First-principles data

With PBEsol ΔSCF on r²SCAN+rVV10 geometries, we obtain for a Cl atom (bonded to In; Cl-In 2.45 Å) of intact adsorbed InCl3 on amorphous Al2O3 with 7.2 OH per nm² (coverage 0.90 per nm²) (remark: its lab check passed, but had no case like this; one small patch, and a learned potential made the glass; the surface is metastable, as it has a lower form; a bond of the surface opens) a core-level Cl 2p3/2 binding energy (from the vacuum level of the adsorbate-free surface, calibrated to one measured line) of 203.31 eV.

With r²SCAN+rVV10, we obtain for the ligand transfer F* + Hhfac → hfac* + HF, which hands hfac to a top Si atom (originally bonded to 3 O and 1 F) on amorphous SiO2 with 4.1 F per nm² (1.45 nm² cell) (remark: this method missed its lab check on barriers; a lower path may exist; one patch of a glass that a learned potential made) an activation barrier (from the adsorbed state) of 1.52 eV, a transition-state energy (relative to the separated reactants) of 0.83 eV, a reverse barrier (from the adsorbed products) of 0.40 eV and an overall barrier (largest rise from any state to a later one, desorption included) of 1.52 eV.

Calculations on an In–vacancy defect pair (In(Hf)–V(O)) in monoclinic HfO2 (space group No. 14) (charge -2, spin 1/2, on the O site with 3 Hf at a mean 2.08 Å, about C1 symmetry, nucleus: O with 3 Hf at 2.04 to 2.14 Å, 3.78 Å from the atom with the most spin) with DD-PBE0 on HSE06 geometries yield an isotropic ¹⁷O hyperfine coupling a of -9.62 MHz, an axial ¹⁷O hyperfine coupling b (A∥ = a + 2b) of -1.15 MHz, a quadrupole coupling eQVzz/h of ¹⁷O of 1.20 MHz and a net spin on the atom (in its Voronoi cell) of 0.019 electrons.

Calculations on the elementary step TaF4* + * → TaF3* + F* on TaSi2(10-12) with Si termination with rev-vdW-DF2 (remark: this method puts whole depositions too far uphill) yield a reaction energy (each species adsorbed separately) of 0.28 eV.

Calculations on interstitial Cl in Zr4Al3 (space group P6/mmm) with r2SCAN (remark: not checked against measurements; a host atom left its site as it relaxed) yield a formation energy relative to that of Cl's most stable site (extreme Zr-rich limit, where a native defect costs no energy) of 1.69 eV, a formation energy relative to that of Cl's most stable site (extreme Al-rich limit, where a native defect costs no energy) of 1.09 eV and a formation energy relative to that of Cl's most stable site (chemical potentials midway between their two extremes) of 0.80 eV.

With RPBE ΔSCF on r²SCAN+rVV10 geometries, we obtain for a C atom (bonded to 3 H, and to 3 Ru of the surface) of intact adsorbed CH3 on bare Ru(0001) slab (at a coverage of 0.99/nm²) (remark: not checked against measurements) a core-level C 1s binding-energy shift (relative to C bonded to 4 H in gaseous CH4, after adding the adsorbate-free surface's work function) of -1.80 eV.

Calculations on the reaction C5H5* + H* → CpH (ligand's removal by adsorbed hydrogen; following CpH → C5H5* + H*) on clean (111) surface of Ir (1.02 nm² surface cell) with transition-state theory on RPBE//r²SCAN+rVV10 (remark: not checked against measurements; the products lie above the transition state) yield a log10 of the rate constant of crossing the barrier in s⁻¹ (100 °C) of 1.7, a log10 of the rate constant of crossing the barrier in s⁻¹ (200 °C) of 4.1, a log10 of the rate constant of crossing the barrier in s⁻¹ (300 °C) of 5.6 and a log10 of the rate constant of crossing the barrier in s⁻¹ (400 °C) of 6.7.

Calculations on a surface Zr atom (bonded to 6 O, and to Cl of the adsorbate; 1.2 Å below the adsorbate-free surface's top heavy atom; one of 4 alike) beside the adsorbed product of the step HfCl4 → HfCl3* + Cl* on bare monoclinic ZrO2(-111) (coverage 0.75 per nm²) with r²SCAN+rVV10 (remark: the product may have lower forms) yield a shortest bond length Zr-O of 2.00 Å, a longest bond length Zr-O of 2.52 Å and a bond length Zr-Cl (to the adsorbate) of 2.73 Å.

With HSE06-D3(BJ)//r²SCAN+rVV10 with a CCSD(T) cluster correction, we obtain for the reaction H* + H* → H2(g) (recombinative desorption) at the two atoms of one dimer (Si-H and Si-H) on H-covered Si(001)-2×1, strained by +3.0% in its plane (2.51 nm² cell) (remark: r2SCAN+rVV10 missed its lab check on barriers) an activation barrier of 2.85 eV and a reverse barrier (from the adsorbed products) of 0.79 eV.

Calculations on an O atom (bonded to 2 In and 1 Ga; to 3 In and 1 Ga without the defect; 1.62 Å from the defect) at an O vacancy holding two H (charge +2; as one H on metal and a hydroxyl; the missing O was bonded to 2 Ga and 1 Zn; nearest metals Ga at 1.9 Å, Ga at 1.9 Å, Zn at 2.6 Å, In at 3.6 Å and Ga at 3.8 Å) in a-InGaZnO4 at a low density of 5.24 g/cm³ with HSE06 on r²SCAN geometries (remark: such values missed their lab check; a learned potential made the glass) yield a quadrupole coupling C_Q of ¹⁷O of -2.27 MHz.

With optB88-vdW//rev-vdW-DF2, we obtain for CHCHCHCHCH* ⟶ CHCHCCHCH* + H* at the Si-terminated (011) facet of PtSi (lattice constants b < a < c) (remark: not checked against measurements) a reaction energy (each species adsorbed separately) of 0.06 eV.

Calculations on the fcc Cu(111) / about 10 Å of melt-quenched Ta / fcc Cu(111) junction (most stable of 3 small sampled cells, bottom-to-top order, close-packed rows aligned, the two electrodes aligned) with r2SCAN (remark: a learned potential made the glass; the film is partly ordered) yield a net Bader charge per area of the lower Cu of -3.7 e/nm², a net Bader charge per area of the Ta of 7.4 e/nm² and a net Bader charge per area of the upper Cu of -3.7 e/nm².